Calculated properties

With DFT (r2SCAN), we obtain for the neutral rhodium vacancy (V_Rh) in ZrRhAl5 (space group No. 123) (28-atom cell) an average DOS within approximately ±0.4 eV of the Fermi level of 0.310 states/eV per atom.